Calculated properties

Within r2SCAN+rVV10, the band of the Si-H stretch of SiH bonded to three Si (5 modes per cell) at the reacting site before the step Si-H* + MoCl5 → Si-MoCl4* + HCl on (2×1)-reconstructed Si(100) surface with each dimer atom capped by a single H (A$_{cell}$ = 1.2 nm²) is found to have a mean length of the stretching bonds of 1.493 Å and a Cartesian force constant between the bond's two atoms (along the bond) of 16.1 eV/Å².